Calculated properties

formula; space group; case; method; remark; total spin magnetic moment of the cell [μB]; highest spin moment of any atom [μB]
In2GeSiO7; Cm; N substituting for O (site 1 of 5), site fraction 1/21; GGA-PBEsol; -; 1; 0.565
ZrHf2S5Se; P3m1; As substituting for S (site 4 of 5), site fraction 1/20; HSE; doubtful; 0.000; 0.000
ordered Al0.25Ga0.75N; P3m1; neutral Al vacancy, 32-atom simulation cell; TPSS; -; 3; 0.525
vacancy-ordered double perovskite PtCs2Cl6; Fm-3m; neutral Pt vacancy, 36-atom simulation cell; LDA; -; 4.002; 0.622
Ta2YLaO8; P2; neutral interstitial Y, 24-atom simulation cell; GGA-PBE; doubtful; 1; 0.368
orthorhombic BaSi2; -; N substituting for Si (site 3 of 3), site fraction 1/16; GGA-PBE; doubtful; 0.124; 0.005
ordered In0.5Ga0.5As; P3m1; Ge substituting for As (next to 1 Ga and 3 In), site fraction 1/18; WC; doubtful; 0.478; 0.036
tetragonal ZrO2; -; N substituting for O, site fraction 1/16; r²SCAN; -; 1; 0.564